When NbSbO<sub>4</sub>F<sub>2</sub> (I2<sub>1</sub>2<sub>1</sub>2<sub>1</sub>) is calculated with PET-OMAD, Reuss's bound at 300 K (on a structure that the potential relaxed and DFT didn't), the Reuss bulk modulus at room temperature from a machine-learning interatomic potential is 79 GPa.
When Mg<sub>3</sub>BN<sub>3</sub> (P6<sub>3</sub>/m) is calculated with a learned potential, Reuss's bound at 300 K, on a structure that the potential relaxed and DFT didn't, the Reuss bulk modulus at room temperature from a machine-learning interatomic potential is 94.5 GPa.
We ran PET-OMat, Reuss's bound at 300 K (on a structure that the potential relaxed and DFT didn't) on UCsSbO<sub>6</sub> (Imma) and found that its Reuss bulk modulus at room temperature from a machine-learning interatomic potential is 83 GPa.
We ran PET-MAD, Reuss's bound at 300 K, on a structure that the potential relaxed and DFT didn't on LiSiBO4 (I-4) and found that its Reuss bulk modulus at room temperature from a machine-learning interatomic potential is 88.6 GPa.